Crystal; Symmetry; Functional; Result
β-sodium trioxovanadate(V); Pnma, #62; r²SCAN; "V NQCC (absolute value) 4.65 MHz; frequency of the uppermost V NQR line 0.970 MHz"
HgNaSb; P6_3mc, #186; r2SCAN+rVV10; "Sb NQCC (absolute value) 20.9 MHz; frequency of the uppermost Sb NQR line 6.27 MHz"
Ir3Rh2Y2B4; Fmmm, #69; r²SCAN; "B NQCC (absolute value) 1.06 MHz; frequency of the uppermost B NQR line 0.581 MHz"
UBi2Rb2Se6; C2/m, #12; r2SCAN+rVV10; "Bi NQCC (absolute value) 65.5 MHz; frequency of the uppermost Bi NQR line 10.9 MHz"
Ca4Zn; P-421c; r²SCAN; "Zn NQCC (absolute value) 2.34 MHz; frequency of the uppermost Zn NQR line 0.701 MHz"
NaSrYBr6; P-31c; r2SCAN+rVV10; "Br NQCC (absolute value) 74.8 MHz; frequency of the uppermost Br NQR line 40.8 MHz"
WMnLa3O6S3; P6_3/m, #176; r²SCAN; "Mn NQCC (absolute value) 6.71 MHz; frequency of the uppermost Mn NQR line 2.01 MHz; principal component of the electric field gradient at the tungsten site -48.4 ×10²¹ V/m²; asymmetry parameter η of the W EFG tensor 0.00; principal component of the electric field gradient at the oxygen site 3.76 ×10²¹ V/m²; asymmetry parameter η of the O EFG tensor 0.85"
Ba2CaMnFe2F14; C2/c; r2SCAN+U; "Ca NQCC (absolute value) 3.03 MHz; frequency of the uppermost Ca NQR line 0.584 MHz; principal component of the electric field gradient at the manganese site -5.27 ×10²¹ V/m²; asymmetry parameter η of the Mn EFG tensor 0.72; Mn NQCC (absolute value) 42.1 MHz; frequency of the uppermost Mn NQR line 11.7 MHz"
zircon-type terbium(III) arsenate; -; r²SCAN; "O NQCC (absolute value) 7.86 MHz; frequency of the uppermost O NQR line 2.36 MHz"
Pt2NiMgO6; Cmmm, #65; r2SCAN+U; "Ni NQCC (absolute value) 70.6 MHz; frequency of the uppermost Ni NQR line 35.3 MHz"
NaHF2; Pnnm; r²SCAN; "H NQCC (absolute value) 0.056 MHz; frequency of the uppermost H NQR line 0.043 MHz; principal component of the electric field gradient at the fluorine site 10.1 ×10²¹ V/m²; asymmetry parameter η of the F EFG tensor 0.05"
Ti2EuNaO6; Pmn2_1, #31; r²SCAN; "Ti NQCC (absolute value) 6.86 MHz; frequency of the uppermost Ti NQR line 1.43 MHz"
ScCuCaSeS2; Cmcm, #63; r²SCAN; "Cu NQCC (absolute value) 11.9 MHz; frequency of the uppermost Cu NQR line 6.11 MHz; principal component of the electric field gradient at the scandium site 1.56 ×10²¹ V/m²; asymmetry parameter η of the Sc EFG tensor 0.29; Sc NQCC (absolute value) 8.30 MHz; frequency of the uppermost Sc NQR line 1.76 MHz"
C7H7NO5S; P-1, #2; r2SCAN+rVV10; "S NQCC (absolute value) 15.0 MHz; frequency of the uppermost S NQR line 7.54 MHz"
ZnAl2S4 (zinc thioaluminate); P-42m, #111; r²SCAN; "Al NQCC (absolute value) 1.23 MHz; frequency of the uppermost Al NQR line 0.365 MHz; principal component of the electric field gradient at the sulfur site -8.12 ×10²¹ V/m²; asymmetry parameter η of the S EFG tensor 0.21; S NQCC (absolute value) 13.6 MHz; frequency of the uppermost S NQR line 6.87 MHz"
PdCuS2; Pmna, #53; r²SCAN; "S NQCC (absolute value) 7.95 MHz; frequency of the uppermost S NQR line 4.02 MHz"
Al2CuPdIr2Ti2; P-4m2, #115; r²SCAN; "Pd NQCC (absolute value) 9.72 MHz; frequency of the uppermost Pd NQR line 2.92 MHz; principal component of the electric field gradient at the copper site -0.80 ×10²¹ V/m²; asymmetry parameter η of the Cu EFG tensor 0.00; Cu NQCC (absolute value) 4.26 MHz; frequency of the uppermost Cu NQR line 2.13 MHz"
Ni4MgLa2Sb3; P-4m2, #115; r²SCAN; "Mg NQCC (absolute value) 1.20 MHz; frequency of the uppermost Mg NQR line 0.359 MHz"
Hf3Zr3FeGa2; P-62m; r²SCAN; "Ga NQCC (absolute value) 40.4 MHz; frequency of the uppermost Ga NQR line 20.2 MHz"
Cu2LuGdO2Te2; P4mm, #99; r²SCAN; "Lu NQCC (absolute value) 2143 MHz; frequency of the uppermost Lu NQR line 459 MHz; principal component of the electric field gradient at the copper site 0.62 ×10²¹ V/m²; asymmetry parameter η of the Cu EFG tensor 0.97; Cu NQCC (absolute value) 3.30 MHz; frequency of the uppermost Cu NQR line 1.89 MHz"
LaAuZn; Pnma; r²SCAN; "Zn NQCC (absolute value) 19.3 MHz; frequency of the uppermost Zn NQR line 5.80 MHz"
Ba2PuSbO6; C2/m; r2SCAN+U; "Sb NQCC (absolute value) 18.2 MHz; frequency of the uppermost Sb NQR line 5.40 MHz"
BiBaAs2; C2/m, #12; r2SCAN+rVV10; "Bi NQCC (absolute value) 412 MHz; frequency of the uppermost Bi NQR line 66.8 MHz; principal component of the electric field gradient at the arsenic site -27.8 ×10²¹ V/m²; asymmetry parameter η of the As EFG tensor 0.43; As NQCC (absolute value) 209 MHz; frequency of the uppermost As NQR line 108 MHz"
LuCsS2; P6_3/mmc, #194; r2SCAN+rVV10; "Lu NQCC (absolute value) 400 MHz; frequency of the uppermost Lu NQR line 85.7 MHz; principal component of the electric field gradient at the sulfur site -0.47 ×10²¹ V/m²; asymmetry parameter η of the S EFG tensor 0.00; S NQCC (absolute value) 0.793 MHz; frequency of the uppermost S NQR line 0.396 MHz"